Calculated properties

GaSb (F-43m) with Ca replacing 3.12% of the Ga atoms (5.5×10²⁰ cm⁻³) (neutral-dopant supercell, cell held at the pristine r2SCAN+rVV10 lattice, point symmetry 3m at the site, spin-orbit coupling omitted) was studied in r²SCAN (remark: not checked against measurements; another form is close in energy, and other methods may prefer it), where its E_VBM − EF equals 0.220 eV and its E_CBM − EF equals 0.706 eV.

GaP (F-43m) with Cd replacing 1.56% of the Ga atoms (3.9×10²⁰ cm⁻³) (periodically repeated neutral dopants, lattice constants fixed at the undoped r2SCAN values, no SOC) was studied in r²SCAN (remark: not checked against measurements), where its Fermi level penetration into the valence band (rigid bands of the pure host, same hole density) equals 0.137 eV and its g(EF) of the undoped host in the rigid-band model at equal hole concentration equals 4.3e+21 per eV per cm³.

2H-WSe2:Hf (P63/mmc, [Hf] = 6.7×10²⁰ cm⁻³, 4.17% of W sites) (neutral dopants periodically arranged in the layered bulk, cell fixed to the undoped r2SCAN+rVV10 one, spin-orbit interaction omitted) was studied in r²SCAN on r²SCAN+rVV10 geometries (remark: not checked against measurements), where its Fermi level penetration into the valence band (rigid bands of the pure host, same hole density) equals 0.391 eV and its g(EF) of the undoped host in the rigid-band model at equal hole concentration equals 8.7e+21 per eV per cm³.

HfS2(P-3m1):N_S 2.08%, 6.2×10²⁰ cm⁻³ (neutral dopants periodically arranged in the layered bulk, cell fixed to the undoped r2SCAN+rVV10 one, spin-orbit interaction omitted) was studied in TASK on r²SCAN+rVV10 geometries (remark: not checked against measurements), where its distance of EF below the VB edge (undoped host, equal number of holes, jellium countercharge) equals 0.113 eV.